First-principles data

When a (010) slab of ordered CaGa<sub>1.5</sub>Al<sub>0.5</sub> (about 9 Å thick, orientation given in the ordered crystal's axes, with germanium in place of the outermost aluminum) is calculated with HSE, the work function is 3.74 eV.

When Al5Se8 (space group F-43m) is calculated with PET-OMat-S (machine-learned potential), the formation energy is -0.75 eV per atom.

We ran GAM on the BiCuSr(11-20) surface (space group P6<sub>3</sub>/mmc, no. 194) (film 9.2 angstroms in thickness) and found that its electron affinity is 3.28 eV.

When the Sn<sub>2</sub>Cu<sub>4</sub>Sr(101) surface (space group I4/mcm, no. 140) (film 11.2 angstroms in thickness) is calculated with PET-OMAD-S (machine-learned potential), the surface energy is 0.96 J/m².